Formula	Symmetry	Theory	Result
(H3O)Fe(AsF6)2F	Pnma	r2SCAN+U+rVV10	electrons per atom (filled shells, As 4p) 0.9; band centre from the valence band top (filled shells, As 4p) -8.21 eV; electrons per atom (filled shells, O 2p) 4.9; band centre from the valence band top (filled shells, O 2p) -8.29 eV; electrons per atom (filled shells, F 2p) 5.5; band centre from the valence band top (filled shells, F 2p) -5.28 eV
Ca2NiCu3	P63/mmc	r2SCAN	permittivity at 633 nm (ε1) -8.9; permittivity at 633 nm (ε2) 14
Ag2MnS4Si	I-42m	r2SCAN	mean Bader basin volume (Ag) 21.8 Å³; mean Bader basin volume (Mn) 14.5 Å³; mean Bader basin volume (Si) 6.0 Å³; mean Bader basin volume (S) 26.8 Å³
Ca2PdZn4Si3 (calcium palladium zinc silicide)	P-4m2	r2SCAN	mean Bader basin volume (Ca) 13.7 Å³; mean Bader basin volume (Pd) 21.2 Å³; mean Bader basin volume (Zn) 15.7 Å³; mean Bader basin volume (Si) 22.0 Å³